Calculated properties

Formula, Symmetry, Case, Theory, Calculated band gap [eV]
Ni4Cu5Sn3, P3m1, "+1% (11-20) biaxial strain, out-of-plane dimension fixed", HSE06 hybrid DFT, 0.00
Ca5Se2I6, C2/m, -, r2SCAN+rVV10, 3.07
Sr3In2O4Te2, R-3m, -, HSE12, 0.00
Sr2PtAl, R3m, +2.4% equibiaxial strain in (0001), TPSS, 0.00
RhCu3Ag2, Amm2, -, HSE06 hybrid DFT, 0.00
CN, Pnnm, -, HSE06 hybrid DFT, 5.23
V5Ge, P-62m, on the lattice of Ti5Ge, OFR2, 0.00
Cd4Zn4Se7Te, Pmm2, -, HSE06 hybrid DFT, 1.60